First-principles data

trigonal InGa<sub>5</sub>Sb<sub>6</sub> (space group P3m1, No. 156), -3% (10-10) biaxial strain / PET-OMat-S (machine-learned potential) / strain energy E<sub>s</sub> 15.73 meV/atom / mean in-plane stress σ<sub>∥</sub> (positive = tensile) -2.779 GPa
trigonal BTeF (space group P3m1, No. 156) / PET-MAD-S 1.6+D3(BJ) (machine-learned potential) / lowest ω<sub>opt</sub>(Γ) (< 0 if imaginary) 197.2 cm^-1 / Tr(κ<sub>L</sub>)/3 at 300 K 14.55 W m⁻¹ K⁻¹ / in-plane (⊥ c) lattice thermal conductivity at 300 K 20.79 W m⁻¹ K⁻¹ / lattice thermal conductivity κ<sub>L</sub> along c at 300 K 2.061 W m⁻¹ K⁻¹ / average κ<sub>L</sub> at 300 K (isotopically pure) 15.11 W m⁻¹ K⁻¹
cubic AlVO<sub>4</sub> (space group F-43m, No. 216) / BLYP / VRH Poisson's ratio 0.387 / polycrystalline longitudinal elastic wave velocity v<sub>l</sub> 8.261 km s⁻¹ / polycrystalline shear wave velocity 3.541 km s⁻¹ / Θ<sub>D</sub> (elastic) 425.6 K
orthorhombic NbTa<sub>2</sub>Ru<sub>3</sub> (space group Cmmm, No. 65) / PBEsol / ΔH<sub>f</sub> -0.18 eV/atom
tetragonal ScCuOSe (space group P4/nmm, No. 129), lattice parameters set to ScCuOS values / LAK / calculated minimum direct energy gap 2.265 eV
orthorhombic BaPbIn<sub>2</sub>N<sub>2</sub> (space group Imma, No. 74) / HSE06 / ΔH<sub>f</sub> 0.14 eV/atom
Sc2O2Se (space group P-3m1), on the lattice of Sc2O2S / HSE06 / calculated bandgap energy 2.38 eV
Y2Co2Te (space group P-6m2) / MACE-MPA-0 (machine-learned potential) / bulk modulus B 76 GPa
CuAl2-type In<sub>2</sub>Cu / LDA / volume per atom 18.7 Å³ per atom
cubic Hf<sub>3</sub>TaN (space group Pm-3m, No. 221) / vdW-DF / ΔH<sub>f</sub> -0.75 eV/atom
trigonal VWSe<sub>2</sub>Te<sub>2</sub> (space group P3m1, No. 156) / HISS / maximum atom-resolved spin moment 1.766 Bohr magnetons
monoclinic CaAuInGa (space group C2/m, No. 12) / HSE06 / calculated bandgap energy 0.00 eV
cubic Y<sub>3</sub>InS (space group Pm-3m, No. 221) / LAK / calculated bandgap energy 0.00 eV
tetragonal Pd<sub>5</sub>SnSi (space group P4/mmm, No. 123) / r2SCAN / ρ(300 K) 12.8 μΩ cm
tetragonal Al<sub>2</sub>Se<sub>2</sub>Te (space group I4<sub>1</sub>md, No. 109), under uniaxial strain of -3% in the [100] direction / WC / calculated minimum direct energy gap 2.419 eV
Hf3Fe2Ni (space group P4/mmm) / LDA / average DOS within approximately ±0.4 eV of the Fermi level 0.832 states/eV per atom
Mg2Al2S3Te2 (space group P-3m1), -0.8% biaxial strain in the (0001) plane / M06 / calculated bandgap energy 3.56 eV
tetragonal Sb<sub>2</sub>O<sub>3</sub> (space group P-42<sub>1</sub>c, No. 114) / HSE06 / calculated minimum direct energy gap 3.480 eV [lab value: Sb2O3 (orthorhombic, Pccn): optical gap = 3.3 eV]
RbGeAs (space group P3m1) / PBEsol (remark: doubtful) / mean electronic dielectric constant ε<sub>∞</sub> 12.47 / orientationally averaged refractive index in the long-wavelength limit 3.531
tetragonal Ba<sub>2</sub>ZrHfO<sub>6</sub> (space group P4/mmm, No. 123) / HSE06 / calculated bandgap energy 4.85 eV
orthorhombic MgHg<sub>3</sub>Se<sub>2</sub>Te<sub>2</sub> (space group Cmm2, No. 35) / PBEsol / Tr(κ<sub>L</sub>)/3 at 300 K 0.490 W m⁻¹ K⁻¹ / average κ<sub>L</sub> at 300 K (isotopically pure) 0.490 W m⁻¹ K⁻¹
monoclinic MgY<sub>2</sub>F<sub>8</sub> (space group C2/m, No. 12), under uniaxial strain of +3% in the [010] direction / r²SCAN+D3(BJ)-ATM / strain energy E<sub>s</sub> 6.749 meV/atom / uniaxial stress σ (positive in tension) 5.541 GPa
tetragonal BaYZn (space group P4/mmm, No. 123) / OFR2 / average DOS within approximately ±0.2 eV of the Fermi level 1.182 states/eV per atom
PdCu2 (space group C2/m), +1.2% uniaxial strain along [100] / MEAM (force field) / strain energy E<sub>s</sub> 0.588 meV/atom / uniaxial stress σ (positive in tension) 1.299 GPa
trigonal Mg<sub>2</sub>Zn<sub>4</sub>Se<sub>5</sub>Te (space group P3, No. 143) / PBEsol / elastic stiffness c33 95.29 GPa / elastic stiffness c44 17.59 GPa / Γ-point frequency of the computational cell's topmost phonon branch 288.3 cm^-1 / VRH Poisson's ratio 0.332 / polycrystalline longitudinal elastic wave velocity v<sub>l</sub> 4.212 km s⁻¹ / polycrystalline shear wave velocity 2.111 km s⁻¹
tetragonal Y<sub>4</sub>HfRu (space group P4/mmm, No. 123) / PBEsol / lowest ω<sub>opt</sub>(Γ) (< 0 if imaginary) 33.85 cm^-1
tetragonal ordered Sn<sub>0.3</sub>Si<sub>0.7</sub> (space group I-4m2, No. 119), biaxially strained by -1.5% in the (001) plane, cell otherwise fixed / SevenNet-0 (machine-learned potential) (remark: without LO-TO splitting) / maximum zone-center phonon frequency (no LO-TO splitting) 443 cm^-1
tetragonal ordered CdSe<sub>0.5</sub>Te<sub>0.5</sub> (space group P4/nmm, No. 129) / HSE06 / average DOS within approximately ±0.2 eV of the Fermi level 0.131 states/eV per atom
TaNb2Au6Ga3 (space group Cmmm) / vdW-DF-C09 / average DOS within approximately ±0.4 eV of the Fermi level 0.525 states/eV per atom
V5Ni (space group Cmmm), at 6 GPa / rev-vdW-DF2 / calculated bandgap energy 0.00 eV
orthorhombic MgPt<sub>2</sub>Ni (space group Cmmm, No. 65), under +2.25% shear between [010] and [100] / r2SCAN / magnetic moment 0.28 μB per atom
In2Ga4P3As3 (space group P3m1) / HSE06 / conduction-band effective mass 0.08 m_0